With r2SCAN+rVV10, we obtain for a surface Rh atom (bonded to 9 Rh, and to Al of the adsorbate; level with the adsorbate-free surface's top heavy atom) beside reacted AlMe2Cl (split into CH3AlCl (on Rh) and CH3 (on Rh)) on bare Rh(111) (coverage 1.01 per nm²) (remark: other products may be lower) a d$_{min}$(Rh–Rh) of 2.63 angstrom, a d$_{max}$(Rh–Rh) of 2.79 angstrom and a Rh–Al bond length to the adsorbate of 2.41 angstrom.